Calculated properties

monoclinic CaGe₂O₅ / vdW-DF2 / calculated widest gap near the Fermi level 2.626 eV / calculated gap between filled and empty levels 2.626 eV
intermetallic Sr₇Ca₃ (space group P-1, triclinic), substitutional Y impurity at the Sr site (Y_Sr) (site 2 of 4), 1/21 substitution / r2SCAN / substitution energy 0.8 eV
CsScCdCl₆ (cesium scandium cadmium chloride) (space group P312, trigonal), (11-20) surface plane, 10.0 Å slab / MS-PBEl / calculated band gap 3.8 eV
intermetallic HfPtNi₄ (space group F-43m, cubic), substitutional Au impurity at the Pt site (Au_Pt), 1/4 substitution / LDA / density of states within about 0.4 eV of the Fermi level 1.105 states/eV per atom
CaLa2ThN4 (space group I4/mmm), (100) surface, 5.1 Å film / r2SCAN+D4 / ionization energy 2.6 eV
Zr₄CN (space group F222, orthorhombic) / vdW-DF-cx / density of states within about 0.4 eV of the Fermi level 0.600 states/eV per atom
Mg₃Cd₃Se₄Te₂ (space group P3m1, trigonal) / DD-r2SCANH / calculated widest gap near the Fermi level 1.974 eV / calculated gap between filled and empty levels 1.974 eV
Sc3RuAg2 (space group P4/mmm), neutral Sc vacancy (14-fold site), 24-atom cell, from the pure elements / PET-MAD-S 1.6 (machine-learned potential) / defect formation energy 1.9 eV
InP (indium phosphide) (space group P4₂/mnm, tetragonal), (100) surface plane, 10.8 Å slab / LDA (remark: doubtful: it includes the strain energy of another functional's geometry) / surface energy 0.5 J/m2; vs experiment: InP (F-43m): surface energy 0.86 J/m² ((110) face, fracture surface energy)
PbSnSSe (space group P2/m), Bi substituting for Pb (next to 4 S and 2 Se), 1 in 8 / BLYP (remark: doubtful: it includes the strain energy of another functional's geometry) / substitution energy 0.9 eV
Ba8RhAu2Cu (space group P2/m), neutral Cu interstitial, 24-atom cell / rMS-RPBEl / density of states within about 0.4 eV of the Fermi level 0.747 states/eV per atom
intermetallic Ni₈In (space group I4/mmm, tetragonal) / PBEsol / volume 11 Å³/atom